DFT results

## gas-phase dissociative ionization e⁻ + Ir(EtCp)2 → Ir(EtCp)⁺ + EtCp + 2 e⁻
B2GP-PLYP-D3(BJ)//ωB97X-D3(BJ) results
remark: not checked against measurements
thermochemical threshold energy at 0 K: 11.09 eV

## wurtzite GaN, point defect As_N, lowest formation energy configuration for each q
DFT-r2SCAN results
remark: not checked against measurements
lowest principal value of the elastic dipole (positive if it expands the crystal) (charge +1, Fermi level at the valence band top): 17.4 eV
middle principal value of the elastic dipole (positive if it expands the crystal) (charge +1, Fermi level at the valence band top): 22.4 eV
highest principal value of the elastic dipole (positive if it expands the crystal) (charge +1, Fermi level at the valence band top): 23.8 eV

## Ni-terminated δ-Ni2Si(100) with W substituted for one Ni atom 0.7 Å below the surface, lattice parameters b < a < c
rev-vdW-DF2 results
remark: this method missed its lab check on pure metals
segregation energy (from the like site 3.8 Å deep, negative if this site is favored): 0.42 eV

## zinc-blende BAs, point defect Sn_As, charge state -1, free-carrier scattering neglected
PBEsol (partly with r²SCAN force constants) + T-matrix and Boltzmann transport results
remark: the same calculation in r2SCAN missed its lab check on dopants that give free carriers
threshold defect concentration (lowering the lattice thermal conductivity at 300 K by 10%): 8.9e+17 cm⁻³
threshold defect concentration (lowering the lattice thermal conductivity at 300 K by 50%): 9.8e+18 cm⁻³

## the reaction N(CH3)2* → CH3N* + CH3* on Al-terminated γ-TiAl(110)
optB88-vdW//rev-vdW-DF2 results
remark: the same calculation in rev-vdW-DF2 missed its lab check
activation barrier from the adsorbed reactant: 1.84 eV

## ligand-transfer intermediate in the gas-phase reaction BCl3 + AlH(CH3)2 → BHCl2 + Al(CH3)2Cl, total spin 0, having both the existing and the new bonds
PW6B95-D3(BJ)//ωB97X-D3(BJ) results
remark: not checked against measurements
enthalpy at 298 K relative to the separated reactants: -117.7 kJ/mol

## amorphous In-Ga-Zn-O (In:Ga:Zn = 3:1:1), O atom (bonded to 4 In; 3.00 Å from the defect) at interstitial H (charge -1; as a hydroxyl; nearest metals In at 2.4 Å, In at 2.5 Å, In at 2.9 Å, Ga at 2.9 Å and Ga at 3.3 Å)
DFT-r2SCAN results
remark: not checked against measurements; a learned potential made the glass; metals trap two of the electrons, and in HSE06 such forms are almost never as stable as charge +1; without the cell's charged background, about 0.2 eV higher per unit of positive charge; with the core hole its sign may differ
initial-state O 1s binding-energy shift (relative to its element's mean in the defect-free film): -0.06 eV
initial-state O 1s binding-energy shift (relative to the same atom without the defect): -0.24 eV

## polar orthorhombic (Pca21) ZrO2 with Sc on 6.25% of the cation sites and compensating vacancies on 1.56% of the O sites, clamped to the polar phase's (111) plane at +3% biaxial strain, in its own lowest orientation, one quasi-random Zr30Sc2O63 cell
HSE06 on r²SCAN+rVV10 geometries results
remark: not checked against measurements; the polar phase is strongly distorted; the best-oriented polar phase is strongly distorted
highest filled level relative to the polar Pca21 film's (aligned at the anions): 0.00 eV
lowest empty level relative to the polar Pca21 film's (aligned at the anions): 0.00 eV

## o-Hf0.5Zr0.5O2 (Pca2₁, polar), coherently strained (111) film, +1% biaxial, disorder represented by one Hf16Zr16O64 quasirandom cell, single ferroelectric domain, 1-axis long, 3-axis parallel to the fluorite-referenced polarization
DFT-r2SCAN results
remark: not checked against measurements
piezoelectric constant e33: -1.34 C/m²
piezoelectric constant e31: -2.29 C/m²
piezoelectric constant e32: -1.74 C/m²
piezoelectric constant e15: -0.38 C/m²
piezoelectric constant e24: 0.68 C/m²

## clean amorphous InGaZnO4 surface, surface Ga atom (bonded to 4 O, and to C of the adsorbate; 1.6 Å below the adsorbate-free surface's top heavy atom) beside intact adsorbed (3-dimethylaminopropyl)dimethylindium, adsorbed at a surface density of 0.86 × 10¹⁴ per cm²
r²SCAN ΔSCF on r²SCAN+rVV10 geometries results
remark: its lab check passed, but had no case like this; one small patch, and a learned potential made the glass; partly dissociated, with a bond stretched by over 18%; at best metastable, as a reacted form is lower
core-level Ga 2p3/2 binding-energy shift (relative to the substrate's own line): -0.49 eV
initial-state part of the Ga 2p3/2 shift (relative to the substrate's own line): -0.47 eV
final-state (screening) part of the Ga 2p3/2 shift (relative to the substrate's own line): -0.02 eV

## the reaction SiH2F2* → SiHF2* + H* on Ir(211)
RPBE//rev-vdW-DF2 results
remark: it probably has a faster way to split; the saddle is mainly another motion than the bond's breaking; the reactant is unbound in this method, so this means little; the top lies below the separated reactants or products
activation barrier from the adsorbed reactant: -0.02 eV

## atomic C on the Si-terminated tetragonal WSi2(112) surface, 1.2 C atoms per nm², energetically preferred site
r²SCAN+rVV10 on rescaled rev-vdW-DF2 geometries results
remark: the same calculation in rev-vdW-DF2 missed its lab check on pure metals
adsorption energy (C taken from gaseous CH4 minus 2 H2, negative if exothermic): 2.34 eV

## (2,4-dimethylpentadienyl)(ethylcyclopentadienyl)ruthenium adsorbed on amorphous SiO2 with 4.1 F per nm², coverage 0.69 per nm², intact
RPBE-D3//r²SCAN+rVV10 results
remark: not checked against measurements; one small patch, and a learned potential made the glass; the surface is metastable, as it has a lower form
adsorption energy (negative if bound): -0.70 eV

## Bi adatom on porous free-standing graphene lacking one six-atom ring, with 6 in-plane N atoms taking the place of the rim atoms, as adsorbed
r²SCAN+rVV10 results
Bader charge of Bi: 1.12 e
Hirshfeld moment of Bi: 0.00 μB
net spin moment: 0 μB
shortest Bi-N distance: 2.38 Å

## wurtzite BeO in P6_3mc, no. 186, point defect Cr_Be, q = -1, 5 unpaired spins
DFT-r2SCAN results
distance from Cr to O (the nearest O): 1.96 Å
stretching force constant between Cr and O (the nearest O): 10.8 eV/Å²
distance from Cr to O (the 2nd to 4th nearest O): 2.01 Å
stretching force constant between Cr and O (the 2nd to 4th nearest O): 9.9 eV/Å²

## cubic CoSi2 in Fm-3m, no. 225, Zr substituting for Co in an off-center position
DFT-PBEsol results
remark: not checked against measurements
formation energy relative to that of Zr's most stable site (extreme Co-rich limit, where a native defect costs no energy): 1.63 eV
formation energy relative to that of Zr's most stable site (extreme Si-rich limit, where a native defect costs no energy): 0.65 eV
formation energy relative to that of Zr's most stable site (chemical potentials midway between their two extremes): 1.08 eV